First-principles data

At the HSEsol level, Eu3S9Sb4 (Pnma, #62) shows a m_spin(Eu) of 6.89 Bohr magnetons. According to PBE+D3, ETO (Pm-3m, #221) has a m_spin(Eu) of 6.62 Bohr magnetons. According to GGA-PBEsol, EuKPSe4 (P21/m, #11) has a m_spin(Eu) of 6.73 Bohr magnetons. According to r2SCAN+rVV10, EuMg2Sb2 (P-3m1) has a m_spin(Eu) of 6.92 Bohr magnetons. According to LAK, Cd2EuP2 (P-3m1, #164) has a m_spin(Eu) of 6.88 Bohr magnetons. At the vdW-DF-cx level, EuGe3Ir (I4mm, #107) shows a m_spin(Eu) of 6.67 Bohr magnetons. At the GGA-PBEsol level, europium vanadate (I41/amd, #141) shows a m_spin(Eu) of 5.97 Bohr magnetons. At the revPBE+D3 level, EuPd2Si2 (I4/mmm, #139) shows a m_spin(Eu) of 6.59 Bohr magnetons.